Computed values

1. cubic gallium arsenide (110)/cubic magnesium selenide (100) stack: r2SCAN+rVV10 with HSE06 band edges valence-band offset (GaAs minus MgSe) 1.32 eV, conduction-band offset (GaAs minus MgSe) 0.0848 eV
2. trigonal lanthanum oxysulfide (01-11)/monoclinic bismuth vanadate (11-1) stack: r2SCAN+rVV10 with HSE06 band edges valence-band offset (La2O2S minus BiVO4) 0.796 eV, conduction-band offset (La2O2S minus BiVO4) 1.74 eV